Simulation summary

formula; space group; system; theory; remark; result
ScS; P6₃/mmc; indium incorporated on the scandium sublattice (InSc), substituted fraction x = 1/16; optB88-vdW; -; N(E) within ~0.4 eV of E_F 0.441 states/eV per atom
BaAl₂Te₄; P4/nbm; (100) facet, 16.9 Å slab; LDA; doubtful: it includes the strain energy of another functional's geometry; surface energy σ 0.30 J m⁻²
Li₃AcBi₂; P3̄m1; (112̄0) facet, 7.1 Å slab; r2SCAN; -; ionisation energy 3.99 eV
La₆Co₂N; C2/m; -; BEEF-vdW; -; N(E) within ~0.2 eV of E_F 1.001 states/eV per atom
CaMg₃; P6₃/mmc; strontium incorporated on the calcium sublattice (SrCa), substituted fraction x = 1/12; HSE06; -; substitution energy E_sub 0.17 eV
CuAl5; P-3m1; -; LDA; -; N(E) within ~0.4 eV of E_F 0.396 states/eV per atom
Mo₅Al₃; I4/mcm; (001) facet, 4.4 Å slab; PBEsol; -; surface energy σ 2.38 J m⁻²
MgCdZn₄O₆; P3; neutral antisite cadmium on the zinc sublattice (CdZn) (site 2 of 2), supercell size: 36 atoms, reference: pure elements; SevenNet-l3i5 (machine-learned potential); -; ΔE_f 1.28 eV